Calculated properties

| compound | symmetry | system | theory | remark | result |
|---|---|---|---|---|---|
| *CH3NHC → *CH3NC + *H on the Al/Co-terminated CoAl(110) facet | - | - | rev-vdW-DF2 | - | nitrogen-hydrogen distance in the activated complex (bond being broken) 1.39 angstrom; magnitude of the imaginary vibrational wavenumber at the saddle point, slab kept rigid 1197 cm-1; Q_ads^TS (Bader, net) -0.72 e; E_ZPE(TS) − E_ZPE(IS) -0.20 eV |
| gas-phase reaction SePhCl → SeCl + Ph | - | - | PBE0-D3(BJ) | - | Se-C bond length to the leaving ligand in the reactant 1.902 angstrom; overall Wiberg-Mayer bond order between the leaving ligand and the rest of the complex 1.01; relaxed bond force constant k_relaxed for the bond that dissociates 292 N/m; q_Bader(LG), reactant (LG = leaving group) -0.06 e; electronic dissociation energy to unrelaxed fragments 329 kJ mol⁻¹ |
| Pd2Si | #189 | - | PBEsol on rescaled r2SCAN geometries | not checked against measurements | bulk Sharvin conductance per unit area in the [1-210] direction at 300 K 0.353 ×10¹⁵ S/m² |
| SiO2 on 4H-SiC(0001) and (000-1) | - | C atom (bonded to 1 C at 1.29 Å and 3 Si at 1.95 to 2.04 Å; bonded to the added C; 3.4 Å into the 4H-SiC from the interface at the C face (000-1) of 4H-SiC) at interstitial C (charge +2; 2.3 Å into the 4H-SiC from the interface at the C face (000-1) of 4H-SiC) in a stack | PBEsol ΔSCF on HSE06 geometries | atoms' shifts narrowly missed their lab check; one small model of the interface; a final state kept from drawing electrons into an empty level | C 1s core-level shift relative to the mean binding energy inside defect-free 4H-SiC 2.70 eV; initial-state C 1s CLS vs. the mean line of the defect-free 4H-SiC interior 2.73 eV; C 1s binding energy shift due to final-state effects, relative to the average inside the 4H-SiC with the defect absent -0.03 eV |
| uncovered W(110) vs. NH2/NH-terminated amorphous Si3N4 (4.3 and 4.3 per nm² respectively) | - | initial uptake of Mo(CO)6 after the inhibitor benzenethiol (100 Pa; a full layer wherever it stays), precursor at 10 Pa | transition-state theory on rev-vdW-DF2//r2SCAN+rVV10 (no better than guessing on published processes) | this method missed its lab check on sticking probabilities; first steps on ideal surfaces, not a film's selectivity; one patch of a glass that a learned potential made; the slab has a lower form; this approach missed its lab check on selectivity; uptake on W(110) is rough | log10 of the ratio of the uptake rate on W(110) to that on Si3N4 at 150 °C 8.3; log10 of the ratio of the uptake rate on W(110) to that on Si3N4 at 250 °C 5.6; log10 of the ratio of the uptake rate on W(110) to that on Si3N4 at 350 °C 5.0 |
| amorphous Ga-Zn-O with Ga:Zn = 2:1 | - | O atom (neighbours Ga at 1.85 Å (which has 4 O), Ga at 1.88 Å (3 O), Zn at 1.98 Å (4 O); 2.8 Å from the defect) at an O vacancy (charge +1; the missing O was bonded to 3 Ga; nearest metals Ga at 1.6 Å, Ga at 1.9 Å, Ga at 2.1 Å, Zn at 3.2 Å and Ga at 3.2 Å) | HSE06 on r2SCAN geometries | not checked against measurements; a learned potential made the glass; this form is never the stable one in HSE06 | Fermi contact coupling A_iso of ¹⁷O -60.9 MHz; oxygen-17 principal hyperfine parameter A of smallest magnitude -46.4 MHz; oxygen-17 principal hyperfine parameter A of intermediate magnitude -46.9 MHz; ¹⁷O hyperfine principal value (largest in magnitude) -89.4 MHz |
| gaseous Mo(allyl)3⁻ | - | anion of: tris(allyl)molybdenum | ωB97M-V//ωB97X-D3(BJ) | - | multiplicity of the electronic ground state 1 |
| a-InGaZnO (In:Ga:Zn = 3:1:2) | - | In atom (neighbours O at 2.08, 2.08, 2.11 and 2.14 Å; H at 1.97 Å; nearest metal In at 3.00 Å; 1.97 Å from the defect) at interstitial H (charge 0; as H on metal; nearest metals Zn at 1.9 Å, In at 2.0 Å, Ga at 2.6 Å, In at 2.9 Å and Zn at 3.0 Å) | DFT (r2SCAN) | a learned potential made the glass; the structure isn't a minimum in HSE06; this form is never the stable one in HSE06 | local s spin magnetization inside the PAW sphere -0.008 electrons; l = 1 projected spin population in the atom's PAW augmentation sphere 0.003 electrons; d component of the site-projected spin magnetisation (PAW sphere) 0.023 electrons |
| TiO2 (brookite, 1 Sn in place of Ti per 16 f.u. cell) | - | stress-free, space group P1 | r2SCAN+rVV10 | not checked against measurements; the brookite cell's phonons weren't tested | average bond length at the Ti sites 1.945 angstrom; Ti effective coordination number 5.8; average bond length at the Sn sites 2.035 angstrom; Sn effective coordination number 6 |
| Sr-doped tetragonal (P42/nmc) HfO2 with Sr on 6.25% of cation sites and compensating vacancies on 3.12% of O sites | - | clamped to the polar phase's (111) plane at -2% biaxial strain, in its own lowest orientation, one quasi-random Hf30Sr2O62 cell | r2SCAN+rVV10 | the tetragonal cell is distorted, and is tetragonal only on average | mean Born effective charge on Sr atoms 2.62 e; mean Born effective charge on Hf atoms 5.17 e; mean Born effective charge on O atoms -2.59 e |
| cyclic fragment cyclo[CH(Si)CHCHCHCH] adsorbed on Si-terminated WSi2(112) in its tetragonal form | - | - | rev-vdW-DF2 | this method missed its lab check; some starts fell apart, so it may be short-lived | E_f [SiH4(g)/CH4(g)/H2(g) reference] 4.82 eV |
| an adlayer of PF3 on Pt(111) | - | 1.29 nm² cell | rev-vdW-DF2 | - | work function at a coverage of 0.8 per nm² 5.74 eV; layer-averaged Bader charge of the adsorbates at a surface density of 0.8 nm⁻² 0.28 e; work function at a coverage of 1.6 per nm² 5.59 eV; layer-averaged Bader charge of the adsorbates at a surface density of 1.6 nm⁻² 0.27 e; work function at a coverage of 2.3 per nm² 5.47 eV; layer-averaged Bader charge of the adsorbates at a surface density of 2.3 nm⁻² 0.26 e |
| a-Si4O5N2 | - | one H2 molecule, at one cell's bottleneck, in a ring of 7 Si, 3 N and 4 O atoms, centred 2.16 Å from the nearest atom of the undisturbed glass, closest contact H to O 2.17 Å | r2SCAN+rVV10 | not checked against measurements; a learned potential made the glass; the top is approximate, as no saddle converged | overall permeation barrier along the optimal minimum-energy path (MEP) through the glass, referenced to the isolated gas species 0.65 eV; energy barrier for diffusion along the easiest path through the glass (highest point minus lowest-energy site) 0.78 eV; ZPE-corrected minus uncorrected permeation barrier 0.15 eV |
| m-HfO2 | - | S substituting for O, charge +3, spin 1/2, on the O site with 3 Hf at a mean 2.08 Å, about C1 symmetry, nucleus: O with 3 Hf at 2.06 to 2.15 Å, 2.53 Å from the atom with the most spin | hybrid DFT (HSE06) | this charge is never the stable one | ¹⁷O isotropic hyperfine coupling constant -26.9 MHz; A_dip(¹⁷O) (A∥ = A_iso + 2A_dip) -14.3 MHz; ¹⁷O quadrupolar coupling constant CQ 1.31 MHz; EFG asymmetry (Vxx − Vyy)/Vzz 0.55; net unpaired spin inside the atomic Voronoi polyhedron 0.088 electrons; integrated s spin density inside the atomic PAW sphere 0.004 electrons |
| Al_6/β-Si3N4(0001) (bare surface) | - | unreacted with the surface | HSE06+D3(BJ)//r2SCAN+rVV10 | the same calculation in r2SCAN+rVV10 missed its lab check; the surface is metastable, as it has a lower form; the flat form isn't level | energy of the heaped or upright form less the flat-lying form 0.71 eV |
| dissociation of adsorbed O2 into 2 O adatoms on Ir(111) with PF3 preadsorbed at 2.9 nm⁻² | - | 1.03 nm² cell | RPBE//rev-vdW-DF2 | - | energy barrier for the surface reaction from the adsorbed initial state 0.15 eV; Ea,rev (from separately adsorbed products) 2.18 eV; ΔΔE_TS (covered − clean, each vs. gas phase) 0.15 eV |
| gas-phase dissociative ionization e⁻ + SbMe3 → SbMe2⁺ + CH3 + 2 e⁻ | - | - | B2GP-PLYP-D3(BJ)//ωB97X-D3(BJ) | not checked against measurements | 0 K thermochemical threshold energy 9.91 eV |
| tetragonal (P42/nmc) ZrO2 with Gd on 6.25% of the cation sites and compensating vacancies on 1.56% of the O sites | - | clamped to the polar phase's (111) plane at -2% biaxial strain, in its own lowest orientation, one quasi-random Zr30Gd2O63 cell | r2SCAN+rVV10 | this method missed its lab check | εr^S (static, mean) 35.9; clamped static out-of-plane κ for a fourfold axis about 55° to the film normal 41.9; lowest principal low-frequency permittivity at constant strain, electronic plus ionic 20.6; intermediate principal value of the clamped static dielectric tensor 36.7; largest principal static dielectric constant at fixed strain 50.5 |
| amorphous In2O3 | - | O atom (bonded to 3 In; 3.03 Å from the defect) at an O vacancy holding one H (charge +1; as H on metal; the missing O was bonded to 3 In; nearest metals In at 2.3 Å, In at 2.7 Å, In at 2.8 Å, In at 2.8 Å and In at 3.6 Å) | LAK on r2SCAN geometries | such values missed their lab check; a learned potential made the glass | ¹⁷O NMR quadrupolar coupling parameter C_Q 4.88 MHz |
| tetragonal (P42/nmc) HfO2 with Ta on 12.5% of the cation sites and compensating vacancies on 3.12% of the cation sites | - | stress-free, one quasi-random Hf27Ta4O64 cell | DFT (r2SCAN) | not checked against measurements; the tetragonal cell is distorted, and is tetragonal only on average | ⟨ε∞⟩ 4.78 |
| gaseous Re(O)Me | - | name: methyloxorhenium | ωB97M-V//ωB97X-D3(BJ) | - | multiplicity of the electronic ground state 3 |
| oxidation of the Si-Si bond in the silicon cluster model SiH(SiH3)2-SiH3 by H2O2 in aqueous solution | - | 3 further explicit waters, etchant at 1 mol/L, multistep oxidation | LC-ωPBE-D3(BJ)/SMD//B3LYP-D4 | this method missed its lab check; the change with temperature is unreliable | log10(k_Eyring/s⁻¹) per bond at 80 °C with 1 mol/L etchant -11.3 |
| a-InGaZnO (In:Ga:Zn = 2:3:1) | - | Ga atom (neighbours O at 1.85, 1.86, 1.86 and 1.86 Å; nearest metal Zn at 2.99 Å; 2.24 Å from the defect) at an O vacancy (charge +2; the missing O was bonded to 1 In, 2 Ga and 1 Zn; nearest metals Ga at 1.9 Å, Ga at 2.2 Å, Zn at 2.3 Å, In at 2.7 Å and Ga at 3.0 Å) | r2SCAN ΔSCF | not checked against measurements; a learned potential made the glass; without the cell's charged background, about 0.2 eV higher per unit of positive charge | Ga 2p core-level shift (CLS) from the mean Ga binding energy in the pristine film 0.65 eV |
| ion-pair production in the gas phase (e + TiF2Cl2 → TiF2Cl⁺ + Cl⁻ + e) | - | - | r2SCAN-D4//ωB97X-D3(BJ) | not checked against measurements | 0 K thermochemical threshold energy 9.64 eV |